Relaxed structures from a DFT study of an O vacancy near the interface of Al2SiO5 on GaN(0001)

They can include metastable forms and reference structures, such as a clean host or a free molecule. Learned potentials proposed many of the starting structures, and made any amorphous part.

A periodic cell (Al30Ga75H4N75O75Si15), relaxed in HSE06:
274
Lattice="11.4785 0 0 -0.4415 11.47 0 0.5053 -0.5656 23.5528" pbc="T T T"
N 3.594 0.933 0.028
N 7.236 8.581 0.046
N 0.48 1.667 0.081
N 2.701 3.97 0.096
N 8.081 5.538 0.076
N 10.292 7.838 0.07
N 1 10.134 0.051
N 9.385 10.859 0.084
Ga 8.46 0.698 0.518
Ga 5.399 1.492 0.474
Ga 3.625 7.542 0.535
Ga 7.584 3.729 0.569
Ga 4.517 4.513 0.575
Ga 1.419 5.308 0.627
Ga 9.875 6.002 0.619
Ga 6.691 6.809 0.63
Ga 5.858 9.823 0.562
Ga 2.818 10.567 0.603
Ga 2.255 2.2 0.7
Ga 10.715 3.005 0.685
Ga 0.589 8.331 0.669
Ga 8.935 9.066 0.724
Ga -0.329 11.377 0.726
N 8.468 0.68 2.49
N 5.4 1.444 2.463
N 7.599 3.736 2.527
N 4.513 4.494 2.547
N 3.612 7.564 2.531
N 5.846 9.876 2.525
N 2.295 2.191 2.62
N 10.695 2.98 2.615
N 1.423 5.295 2.579
N 9.824 6.035 2.573
N 6.72 6.803 2.584
N 0.558 8.333 2.598
N 8.943 9.094 2.639
N 2.757 10.619 2.559
N -0.348 11.377 2.641
Ga 6.709 0.183 3.173
Ga 3.649 0.925 3.2
Ga 8.91 2.462 3.185
Ga 5.831 3.223 3.167
Ga 2.75 3.998 3.195
Ga 11.143 4.77 3.228
Ga 8.043 5.523 3.192
Ga 4.941 6.286 3.171
Ga 1.881 7.062 3.237
Ga 10.27 7.814 3.239
Ga 7.152 8.588 3.208
Ga 4.078 9.339 3.182
Ga 1.003 10.115 3.245
Ga 9.349 10.89 3.235
Ga 0.533 1.696 3.263
N 6.711 0.18 5.133
N 8.917 2.459 5.137
N 5.826 3.224 5.125
N 8.039 5.523 5.146
N 4.938 6.289 5.13
N 4.065 9.351 5.144
N 3.627 0.928 5.157
N 0.532 1.692 5.203
N 2.736 3.987 5.152
N 11.135 4.758 5.168
N 1.861 7.061 5.18
N 10.258 7.828 5.182
N 7.147 8.593 5.158
N 0.982 10.12 5.189
N 9.356 10.889 5.177
Ga 11.565 -0.093 5.839
Ga 8.471 0.687 5.803
Ga 5.385 1.449 5.79
Ga 2.306 2.206 5.816
Ga 10.679 2.974 5.796
Ga 7.589 3.733 5.77
Ga 4.503 4.508 5.771
Ga 1.425 5.27 5.798
Ga 9.808 6.036 5.783
Ga 6.699 6.801 5.773
Ga 3.636 7.568 5.798
Ga 0.546 8.341 5.832
Ga 8.912 9.098 5.804
Ga 5.821 9.866 5.796
Ga 2.748 10.617 5.829
N 5.367 1.453 7.738
N 10.68 2.973 7.745
N 7.586 3.731 7.721
N 4.489 4.508 7.721
N 1.421 5.272 7.74
N 9.814 6.037 7.722
N 6.69 6.804 7.723
N 3.631 7.566 7.74
N 5.812 9.87 7.747
N 11.551 -0.098 7.798
N 8.476 0.688 7.75
N 2.291 2.197 7.782
N 0.548 8.356 7.782
N 8.909 9.098 7.755
N 2.731 10.61 7.792
Ga 8.033 5.534 8.307
Ga 6.701 0.189 8.37
Ga 3.623 0.915 8.424
Ga 0.507 1.692 8.403
Ga 8.918 2.472 8.384
Ga 5.806 3.244 8.361
Ga 2.736 3.999 8.389
Ga 11.136 4.759 8.359
Ga 4.928 6.28 8.396
Ga 1.874 7.057 8.385
Ga 10.251 7.825 8.365
Ga 7.135 8.587 8.382
Ga 4.06 9.328 8.439
Ga 9.332 10.873 8.432
Ga 0.97 10.134 8.483
N 8.048 5.548 10.23
N 6.692 0.218 10.299
N 8.925 2.493 10.347
N 5.795 3.26 10.304
N 2.716 3.996 10.349
N 11.145 4.757 10.306
N 4.918 6.256 10.349
N 1.874 7.053 10.313
N 10.269 7.814 10.298
N 7.118 8.581 10.328
N 3.613 0.905 10.395
N 0.48 1.687 10.367
N 4.059 9.301 10.385
N 9.285 10.874 10.402
N 0.94 10.163 10.495
Ga 9.805 6.041 10.847
Ga 5.379 1.466 10.938
Ga 2.263 2.201 10.897
Ga 7.574 3.798 10.853
Ga 6.693 6.78 10.883
Ga 0.549 8.311 10.94
Ga 8.42 0.72 10.99
Ga 10.68 3.007 10.98
Ga 4.474 4.502 11.027
Ga 1.416 5.298 10.952
Ga 8.892 9.036 11.009
Ga 5.816 9.89 10.967
Ga 11.452 -0.063 11.076
Ga 3.617 7.525 11.102
Ga 2.778 10.572 11.138
H 9.049 8.792 12.514
O 7.54 3.847 12.701
O 9.764 5.689 12.691
O 6.823 6.426 12.67
O 0.843 8.071 12.747
O 5.975 10.354 12.693
O 5.433 1.808 12.799
O 2.192 2.074 12.756
O 1.18 5.428 12.846
O 10.994 0.407 12.924
O 8.297 1.089 12.868
O 11.076 3.168 12.879
O 4.136 4.143 12.87
O 3.543 7.066 12.871
O 3.218 10.299 12.884
Al 7.073 2.288 13.409
Al 0.57 1.779 13.524
Al 11.12 4.848 13.465
Al 8.168 5.45 13.509
Al 3.827 2.142 13.606
Al 2.128 6.659 13.768
Al 9.436 0.213 13.963
O 8.086 10.093 14.126
Si 0.458 8.778 14.153
Si 6.387 10.063 14.189
O 1.095 10.248 14.21
Al 6.286 7.02 14.271
Si 4.246 4.717 14.394
Si 2.739 10.649 14.397
O 3.435 0.768 14.591
O 10.428 8.66 14.566
O 8.045 7.016 14.65
O 5.885 8.618 14.669
O 5.534 5.542 14.811
O 8.778 4.491 14.856
Al 8.759 8.599 14.936
O 7.065 2.451 15.085
O 4.058 3.202 15.089
O 2.942 5.487 15.057
O 1.197 7.583 15.078
O 0.731 1.754 15.204
O 11.216 5.278 15.235
O 6.41 -0.345 15.311
O 9.632 0.789 15.552
Si 9.798 4.78 15.995
Al 0.127 6.794 16.42
Al 1.086 0.755 16.509
O 8.607 9.2 16.518
Si 6.666 2.532 16.581
Al 3.581 2.412 16.736
O 0.669 10.514 16.706
O 10.159 3.377 16.776
O 5.307 1.652 16.9
O 1.887 3.47 16.913
Al 2.836 5.056 16.915
O 9.721 6.128 16.932
Al 2.82 10.553 16.948
Al 6.181 -0.033 16.971
Al 9.508 1.417 17.123
O 2.733 0.888 17.186
O 6.756 3.923 17.321
O 1.499 6.158 17.369
O 7.626 1.413 17.484
O 11.251 8.123 17.505
Al 0.312 3.208 17.562
O 3.915 6.558 17.611
O 4.072 3.897 17.701
O 11.391 1.385 17.848
O 6.749 6.775 17.793
Si 0.508 9.454 17.911
O 4.357 10.713 17.9
O 2.153 9.076 18
Si 8.295 9.663 17.978
O 6.702 10.16 18.019
Al 8.49 6.69 18.242
O 9.482 -0.304 18.31
Al 2.442 7.333 18.375
Si 5.313 6.818 18.486
Al 5.575 4.057 18.611
O 8.569 8.367 18.906
O 11.403 4.074 19.019
O 9.236 2.504 19.082
Al 5.323 9.863 19.111
Al 10.898 0.177 19.244
O 8.909 5.247 19.238
O 4.854 8.198 19.216
O 11.451 10.263 19.176
Al 7.623 1.8 19.447
Si 9.86 4.01 19.512
O 5.339 5.552 19.548
O 6.226 2.817 19.663
O 2.09 6.989 19.994
O 7.262 0.25 20.159
O 10.737 0.93 20.905
O 5.383 10.004 20.937
O 10.229 3.718 21.145
O 1.765 -0.363 21.344
O 7.851 2.282 21.29
O 1.474 2.572 21.326
O 2.339 4.741 21.294
O 9.4 7.237 21.336
O 6.323 7.514 21.337
O 8.049 9.781 21.35
O 4.661 2.723 21.424
O 2.932 9.067 21.359
Si 6.304 3.021 21.507
O 6.706 4.571 21.503
Al 5.623 5.903 21.519
O 0.349 6.043 21.471
Si 2.378 6.377 21.458
O 4.02 6.706 21.509
O 0.232 8.651 21.466
Si 6.79 10.757 21.452
Al 0.507 4.224 21.569
Al 4.598 8.452 21.555
Al 9.544 2.136 21.657
Al 7.932 8.079 21.697
Al 0.876 1.009 21.782
Al 3.087 3.241 21.803
Si 1.521 9.595 21.83
Si 10.889 7.309 21.87
H 4.031 0.36 22.564
H 8.523 4.99 22.61
H 9.888 10.215 22.62
N 7.185 -0.362 23.229
N 6.349 2.692 23.396
N 2.309 6.53 23.369
N 9.493 1.915 23.498
N 11.688 4.165 23.502
N 5.462 5.723 23.537
N 4.633 8.756 23.492

A periodic cell (Al60Ga150H8N150O151Si30, charge +2), relaxed in HSE06:
549
Lattice="11.037 11.47 0 -11.92 11.47 0 0.5053 -0.5656 23.5528" pbc="T T T"
N 0.479 1.629 0.034
N -0.277 4.716 0.001
N -8.351 12.358 0.024
N 3.136 12.369 0.042
N 0.517 21.562 0.022
N 2.71 3.938 0.082
N -3.392 5.532 0.087
N -1.2 7.827 0.085
N -4.257 8.589 0.058
N 7.213 8.594 0.062
N 0.971 10.115 0.058
N -2.128 10.844 0.083
N 9.364 10.854 0.071
N 0.014 13.108 0.083
N 2.258 15.384 0.091
N -3.87 16.99 0.08
N -1.661 19.289 0.052
Ga 3.632 7.513 0.547
Ga -3.509 12.134 0.527
Ga 8.011 12.185 0.491
Ga -6.558 12.939 0.488
Ga 4.933 12.946 0.51
Ga 7.139 15.178 0.54
Ga -0.782 2.969 0.641
Ga -1.598 5.985 0.639
Ga -4.779 6.796 0.639
Ga -5.66 9.798 0.572
Ga 5.831 9.824 0.574
Ga -8.692 10.514 0.58
Ga 2.799 10.534 0.608
Ga -4.38 15.188 0.585
Ga 4.07 15.943 0.576
Ga -7.399 15.953 0.566
Ga 0.948 16.709 0.592
Ga -2.059 17.44 0.585
Ga -5.232 18.282 0.63
Ga 3.193 18.952 0.554
Ga 0.121 19.757 0.641
Ga 1.44 5.277 0.653
Ga 0.581 8.309 0.682
Ga -2.553 9.052 0.741
Ga -0.357 11.355 0.735
Ga -9.681 13.639 0.685
Ga 1.794 13.629 0.706
Ga -1.244 14.443 0.677
Ga -2.998 20.532 0.715
Ga -0.788 22.822 0.701
N 3.609 7.538 2.544
N -5.645 9.858 2.534
N 5.832 9.868 2.535
N -8.732 10.592 2.543
N -3.472 12.124 2.5
N 8.021 12.149 2.474
N -6.533 12.896 2.472
N 4.943 12.903 2.487
N -4.343 15.187 2.538
N 7.154 15.194 2.514
N -7.41 15.941 2.542
N 4.066 15.945 2.55
N 3.171 19.001 2.536
N -0.79 2.961 2.589
N 1.43 5.274 2.599
N -1.652 6.02 2.591
N -4.756 6.791 2.592
N 0.554 8.312 2.612
N 2.742 10.6 2.568
N -9.632 13.644 2.609
N 1.838 13.639 2.627
N -1.247 14.423 2.612
N 0.97 16.733 2.556
N -2.107 17.48 2.552
N -5.21 18.259 2.585
N 0.111 19.775 2.574
N -2.985 20.552 2.631
N -0.795 22.83 2.62
N -2.54 9.078 2.656
N -0.364 11.357 2.65
Ga 0.524 1.681 3.238
Ga 2.753 3.976 3.2
Ga -0.334 4.745 3.226
Ga -3.433 5.505 3.193
Ga 4.936 6.262 3.176
Ga -4.332 8.574 3.218
Ga 7.142 8.577 3.193
Ga -7.412 9.316 3.176
Ga 4.068 9.321 3.18
Ga -10.488 10.091 3.217
Ga -2.143 10.875 3.248
Ga 9.339 10.883 3.206
Ga -5.226 11.634 3.184
Ga 6.266 11.643 3.164
Ga -8.285 12.372 3.188
Ga 3.194 12.377 3.203
Ga -3.028 13.912 3.185
Ga 8.467 13.924 3.173
Ga -6.104 14.675 3.182
Ga 5.39 14.683 3.166
Ga 2.301 15.449 3.184
Ga -0.789 16.217 3.207
Ga -3.885 16.977 3.18
Ga 4.504 17.732 3.173
Ga 1.43 18.499 3.211
Ga -1.66 19.26 3.207
Ga 1.88 7.043 3.252
Ga -1.211 7.796 3.255
Ga 0.991 10.097 3.251
Ga 0.076 13.149 3.262
N -2.558 2.457 5.135
N -6.526 6.278 5.131
N 4.932 6.265 5.14
N 7.14 8.577 5.143
N -7.408 9.338 5.144
N 4.059 9.336 5.144
N -5.209 11.64 5.145
N 6.268 11.64 5.125
N -3.009 13.917 5.147
N -6.1 14.682 5.142
N 5.393 14.693 5.131
N 2.301 15.451 5.148
N -3.884 16.975 5.138
N 0.534 1.687 5.181
N 2.74 3.974 5.162
N -0.337 4.748 5.178
N -3.429 5.514 5.156
N 1.858 7.045 5.2
N -1.218 7.814 5.204
N -4.325 8.583 5.172
N -10.496 10.109 5.166
N 0.976 10.108 5.199
N -2.124 10.881 5.194
N 9.351 10.883 5.151
N -8.29 12.39 5.151
N 3.181 12.391 5.16
N 0.088 13.155 5.205
N -0.783 16.215 5.153
N 1.427 18.514 5.159
N -1.663 19.28 5.153
Ga 0.083 -0.096 5.795
Ga 2.303 2.194 5.802
Ga -0.792 2.963 5.787
Ga -3.881 3.73 5.774
Ga 4.498 4.49 5.799
Ga 1.432 5.251 5.814
Ga -1.663 6.022 5.801
Ga -4.769 6.789 5.775
Ga 6.696 6.785 5.755
Ga -7.836 7.549 5.778
Ga 3.637 7.554 5.798
Ga 0.549 8.331 5.845
Ga -2.558 9.089 5.812
Ga 8.911 9.085 5.755
Ga -5.65 9.856 5.797
Ga 5.818 9.852 5.775
Ga -8.729 10.61 5.802
Ga 2.747 10.607 5.817
Ga -0.352 11.373 5.84
Ga -3.451 12.148 5.816
Ga 8.028 12.151 5.776
Ga -6.534 12.908 5.794
Ga 4.944 12.914 5.767
Ga 1.863 13.674 5.805
Ga -1.242 14.438 5.787
Ga -4.336 15.194 5.775
Ga 4.066 15.974 5.769
Ga 0.984 16.728 5.779
Ga -2.114 17.49 5.757
Ga 0.105 19.793 5.786
N -0.78 2.965 7.744
N -3.877 3.736 7.742
N -4.765 6.798 7.732
N 6.688 6.787 7.705
N -7.824 7.551 7.729
N 3.635 7.56 7.745
N 8.91 9.086 7.702
N 5.811 9.857 7.732
N 8.029 12.156 7.73
N 4.93 12.928 7.716
N -1.23 14.449 7.744
N -4.336 15.197 7.737
N 4.064 15.994 7.731
N 0.988 16.743 7.728
N -2.105 17.494 7.699
N 0.114 19.815 7.736
N 0.069 -0.086 7.754
N 2.29 2.188 7.772
N 4.484 4.487 7.767
N 1.436 5.252 7.774
N -1.651 6.029 7.761
N 0.559 8.355 7.806
N -2.545 9.097 7.77
N -5.64 9.868 7.76
N -8.733 10.621 7.773
N 2.738 10.617 7.782
N -0.354 11.383 7.807
N -3.438 12.156 7.778
N -6.535 12.918 7.751
N 1.856 13.686 7.778
Ga -3.437 5.538 8.341
Ga 7.144 8.568 8.337
Ga 6.25 11.649 8.326
Ga 5.369 14.71 8.338
Ga -0.774 16.238 8.344
Ga -3.884 17.006 8.296
Ga 1.446 18.528 8.347
Ga -1.67 19.288 8.302
Ga 0.522 1.684 8.401
Ga -2.538 2.461 8.355
Ga 2.733 3.957 8.436
Ga -0.327 4.739 8.375
Ga -6.514 6.289 8.414
Ga 4.933 6.277 8.397
Ga 1.885 7.049 8.391
Ga -1.212 7.825 8.387
Ga -4.313 8.573 8.379
Ga -7.407 9.321 8.379
Ga 4.056 9.329 8.421
Ga -10.517 10.136 8.388
Ga -2.124 10.874 8.433
Ga 9.333 10.858 8.364
Ga -5.212 11.659 8.393
Ga -8.287 12.409 8.404
Ga 3.185 12.398 8.389
Ga 0.08 13.178 8.397
Ga -2.987 13.952 8.376
Ga -6.104 14.7 8.396
Ga 2.31 15.486 8.38
Ga 0.988 10.146 8.478
N -3.863 17.033 10.227
N -1.65 19.286 10.228
N -2.517 2.475 10.333
N -0.308 4.726 10.344
N -3.423 5.546 10.3
N 4.922 6.263 10.35
N 1.887 7.047 10.325
N -1.189 7.816 10.34
N -4.31 8.57 10.323
N 7.138 8.558 10.275
N -7.399 9.304 10.329
N 9.285 10.858 10.321
N 6.229 11.676 10.263
N -2.963 13.987 10.347
N 5.359 14.729 10.29
N -0.749 16.259 10.303
N 1.46 18.548 10.279
N 0.498 1.673 10.385
N 2.704 3.908 10.436
N -6.492 6.287 10.4
N 4.049 9.32 10.38
N -10.542 10.179 10.373
N -2.148 10.89 10.414
N -5.213 11.686 10.362
N -8.276 12.415 10.38
N 3.179 12.413 10.353
N 0.071 13.198 10.375
N -6.099 14.709 10.365
N 2.31 15.51 10.359
N 0.98 10.197 10.501
Ga -3.891 3.748 10.781
Ga -1.635 6.028 10.846
Ga -4.318 15.291 10.838
Ga -2.104 17.534 10.824
Ga 0.1 19.808 10.823
Ga 1.453 5.286 10.949
Ga 6.697 6.784 10.9
Ga 0.58 8.339 10.931
Ga -5.636 9.862 10.874
Ga 5.835 9.859 10.884
Ga -8.709 10.587 10.911
Ga 7.976 12.159 10.873
Ga 4.935 12.934 10.909
Ga 1.858 13.709 10.877
Ga 0.999 16.811 10.939
Ga 2.257 2.091 11.041
Ga -0.765 2.973 11.015
Ga 4.484 4.503 11.03
Ga -4.732 6.816 11.001
Ga 8.904 9.029 10.951
Ga -2.555 9.058 11.044
Ga 11.005 11.384 11.012
Ga -3.451 12.211 10.95
Ga -6.538 12.937 11.041
Ga -1.207 14.519 10.979
Ga 4.07 16 11.02
Ga -7.845 7.549 11.072
Ga 3.633 7.541 11.099
Ga 2.821 10.632 11.117
Ga -0.422 11.446 11.068
H -2.79 20.301 12.458
H -2.482 8.883 12.565
O 6.079 10.079 12.632
O 0.308 19.725 12.62
O -1.684 5.555 12.685
O 0.909 8.262 12.736
O -5.513 9.872 12.687
O -8.368 10.677 12.693
O 7.747 12.446 12.746
O 7.091 15.213 12.657
O -4.268 15.386 12.706
O -2.12 17.23 12.686
O -5.059 17.94 12.701
O 4.156 4.39 12.816
O 1.225 5.499 12.848
O 10.419 11.717 12.83
O -3.522 12.612 12.842
O 4.984 13.303 12.782
O 1.843 13.657 12.758
O -4.407 6.591 12.872
O 3.549 7.289 12.901
O 3.407 10.781 12.871
O -0.811 11.975 12.935
O -10.038 12.725 12.942
O -6.276 13.159 12.933
O -0.779 14.741 12.885
O 3.831 15.749 12.924
O 0.809 16.997 12.853
O 3.146 18.671 12.857
O -0.332 3.095 13.02
Al -3.311 5.251 13.324
Al 6.62 13.653 13.394
Al -4.647 13.85 13.392
Al -0.26 4.83 13.451
Al 0.218 13.371 13.515
Al -0.744 16.435 13.455
Al -3.695 16.984 13.526
Al 3.458 13.823 13.591
Si -9.326 11.419 13.708
Al 0.195 1.532 13.849
Al 2.187 6.72 13.772
Al 8.89 11.556 13.753
Al 1.853 18.106 13.81
Al -2.336 11.892 13.978
Si 6.457 9.942 14.144
O 8.165 9.977 14.119
Si -4.985 10.163 14.104
Si 0.081 20.286 14.077
Si 0.618 8.961 14.154
O -3.35 10.348 14.204
O -10.48 10.364 14.191
Al 6.297 6.987 14.331
Si 4.261 4.688 14.365
O 1.482 10.29 14.392
Si 2.962 10.969 14.393
O -0.89 9.262 14.474
Si 3.997 16.333 14.463
Al -4.821 7.182 14.578
Al -6.882 13.04 14.643
O -3.841 18.487 14.694
O -1.343 19.916 14.707
O 5.555 5.498 14.843
O 5.911 8.583 14.791
O 3.069 12.55 14.77
O -5.839 5.8 14.89
O -8.29 11.913 14.934
O -3.13 15.996 14.915
O -2.984 4.836 14.965
O -3.207 7.543 15.039
O 1.165 7.636 15.031
Al 8.87 8.547 15.021
O -5.21 13.839 15.038
O 0.983 19.185 14.957
O 2.993 5.557 15.06
O -5.436 8.868 15.129
O -5.693 11.244 15.123
O 6.096 11.154 15.122
O 9.448 12.551 15.054
O 6.878 13.868 15.056
O -7.876 14.635 15.052
O 3.898 14.798 15.1
O 2.612 16.986 15.091
O -0.364 5.434 15.16
Al -2.435 9.052 15.162
O 0.35 13.256 15.181
O -0.728 16.977 15.198
O 0.947 1.421 15.401
O -2.372 12.711 15.473
O 3.627 10.398 15.833
Si -1.779 5.017 15.934
Si -2.107 16.484 16.009
Al -0.234 18.555 16.279
Al 0.12 6.911 16.398
O 8.73 9.32 16.523
Al -5.705 10.065 16.491
Si 6.387 13.887 16.549
Al -1.868 1.782 16.593
O -1.354 3.543 16.577
O -2.532 9.897 16.65
O -9.736 10.599 16.64
Al 0.723 12.535 16.64
Al 3.443 13.798 16.609
Si -5.388 13.877 16.645
Al 3.328 2.839 16.74
Al 5.283 11.02 16.656
O -6.878 13.106 16.683
O 1.761 3.805 16.81
O 0.862 10.787 16.834
Al -8.206 11.574 16.787
O 5.062 12.935 16.805
Al 1.138 0.646 16.929
Al 2.844 5.376 16.922
O -1.742 15.13 16.898
O -1.706 6.21 17.022
Al -2.447 13.38 17.046
O 1.265 15.112 16.974
Al 2.355 16.536 16.959
O -2.23 17.806 16.956
O -0.304 8.374 17.22
O -5.343 15.34 17.217
O 6.237 15.318 17.212
O -0.427 20.023 17.216
O 2.364 12.59 17.343
O 1.02 17.763 17.313
O 1.467 6.393 17.405
Al 2.711 10.767 17.385
O -4.266 12.986 17.43
O 7.578 13.092 17.425
Al 0.233 3.387 17.51
O -9.234 12.853 17.497
O -7.03 10.514 17.574
O -0.341 1.592 17.718
O 3.999 4.15 17.713
O 3.874 6.789 17.695
O 6.674 6.765 17.734
O 3.62 15.291 17.654
O 3.445 17.995 17.735
O -4.743 6.807 17.78
O 6.571 10.108 17.786
Al -0.182 14.901 17.799
Si 0.575 21.107 17.776
Si 0.399 9.616 17.87
O -4.745 9.837 17.938
O -0.626 13.018 17.872
Si 8.195 9.673 17.959
Si -3.082 9.785 18.128
O 2.003 9.204 18.199
O 4.265 10.831 18.201
Al -3.526 18.184 18.248
Al -3.013 6.706 18.278
O -11.257 10.951 18.422
Si 5.312 6.958 18.55
Al 2.4 7.493 18.505
Al 1.943 18.739 18.52
Si -6.158 6.825 18.553
O -9.276 8.981 18.581
O 8.924 11.015 18.564
Al 5.142 15.468 18.57
Al -6.351 15.614 18.612
O -2.765 8.368 18.81
O -2.759 11.274 18.806
O 8.408 8.36 18.884
O -0.198 4.148 18.985
O -0.285 10.37 19.082
Al 10.32 11.801 19.13
O -2.762 14.016 19.054
Al -6.115 9.998 19.171
O -3.125 16.729 19.217
O -2.652 5.275 19.281
O -6.536 8.247 19.255
O 4.973 8.35 19.318
Al 5.46 10.105 19.255
Al -1.183 11.813 19.282
Al -4.362 13.072 19.332
O -0.601 15.576 19.336
Al 7.187 13.132 19.364
O -2.281 2.541 19.489
O 4.976 16.968 19.538
Si -1.674 4.083 19.644
O 5.35 5.631 19.559
O 5.827 14.214 19.6
O -5.687 14.267 19.576
Si -2.227 15.5 19.641
O -5.153 11.538 19.942
O 6.599 11.534 19.968
O 2.06 6.967 20.06
O 1.58 18.201 20.067
O -0.717 0.912 20.843
O -1.235 12.443 20.966
O -6.288 9.949 21.056
O 5.316 10.043 21.125
O -3.608 9.807 21.241
O -4.192 13.396 21.216
O 1.462 2.542 21.316
O -1.252 3.8 21.25
O 2.326 4.72 21.328
O -2.103 7.294 21.342
O -5.132 7.44 21.342
O -10.197 10.991 21.251
O 1.263 11.066 21.309
O 7.262 13.38 21.342
O 1.001 13.989 21.276
O -1.961 15.158 21.252
O -2.612 18.75 21.317
O 6.313 7.495 21.376
O -8.639 8.798 21.428
O 2.903 9.024 21.387
O 8 9.852 21.365
Si -4.886 10.747 21.445
O -7.3 14.073 21.355
O 4.197 14.137 21.373
Si -5.667 14.378 21.443
O 1.838 16.15 21.393
O -0.292 20.075 21.396
Al -1.993 2.13 21.508
Al -5.768 5.8 21.524
Al 5.647 5.868 21.534
O 0.307 6.024 21.502
Si 2.396 6.356 21.512
O 4.029 6.675 21.523
O 0.202 8.641 21.454
Si 6.729 10.81 21.503
Si 5.842 14.362 21.494
Al -0.025 15.658 21.481
O -5.249 15.929 21.456
O 6.325 15.897 21.488
O -0.335 17.403 21.453
Si 2.026 17.772 21.53
O 3.647 18.047 21.49
Al -6.902 8.344 21.561
Al 4.593 8.437 21.556
Al 0.885 0.944 21.724
Al 0.505 4.224 21.657
Al -3.578 8.113 21.721
Al 7.883 8.142 21.716
Al -2.497 13.531 21.71
Al 3.074 3.198 21.79
Si 1.495 9.571 21.839
Al 0.404 12.45 21.789
Al 2.613 14.64 21.797
Si -1.118 18.732 21.84
Si 1.025 20.959 21.802
Si -0.612 7.303 21.884
H -2.927 4.988 22.622
H -1.596 10.202 22.619
H 9.867 10.209 22.607
H -7.896 11.801 22.558
H 3.594 11.794 22.576
H -3.416 16.428 22.614
N -4.799 11.087 23.218
N 6.726 11.119 23.276
N -1.993 1.918 23.411
N 2.309 6.505 23.393
N -5.593 14.117 23.361
N 5.884 14.127 23.404
N 1.866 17.947 23.371
N 5.47 5.69 23.532
N -6.87 8.688 23.503
N 4.612 8.722 23.518
N -2.497 13.352 23.533
N -0.267 15.58 23.474
N 5.045 17.144 23.534
